low-density amorphous structure of InGaZnO4 at 5.24 grams per cubic centimetre, Zn atom (neighbours O at 1.86 and 1.99 Å; H at 1.63 and 1.87 Å; nearest metal Zn at 2.84 Å; 1.63 Å from the defect) at an O vacancy holding two H (charge 0; as two H on metals; the missing O was bonded to 2 Ga and 1 Zn; nearest metals Zn at 1.7 Å, Ga at 2.0 Å, Ga at 2.7 Å, Zn at 2.8 Å and Zn at 3.5 Å) / HSE06 ΔSCF on r2SCAN geometries (remark: not checked against measurements; a learned potential made the glass; includes a lasting rearrangement of the glass) / core-level Zn 2p binding-energy shift (relative to its element's mean in the defect-free film) 0.65 eV
4-atom Ag cluster on the Mo(110) surface, unreacted with the surface / r2SCAN+rVV10 (remark: this method missed its lab check) / energy of the heaped or upright form less the flat-lying form 1.07 eV
ligand redistribution MoOF4(g) + AlI3(g) → MoOF3I(g) + AlFI2(g) / PW6B95-D3(BJ)//ωB97X-D3(BJ) (remark: not checked against measurements) / reaction enthalpy at 298 K -13.7 kJ/mol
Mo(NH2)Cl2* → Mo(NH)Cl2* + H* on the Mo/N-terminated β-Mo2N(001) surface / harmonic transition-state theory on RPBE//rev-vdW-DF2 / log10 of the forward rate constant in s⁻¹ (200 °C) -1.5 / log10 of the forward rate constant in s⁻¹ (300 °C) 1.2 / log10 of the forward rate constant in s⁻¹ (400 °C) 3.1 / log10 of the backward rate constant in s⁻¹ (300 °C, per site at unit coverages) 0.0